BaPbSr2Hf2S8 [Amm2] was studied in r2SCAN, where its enthalpy of formation equals -1.88 eV per atom.
Within PBEsol, SnPtGe [F-43m] is found to have an enthalpy of formation of -0.39 eV per atom.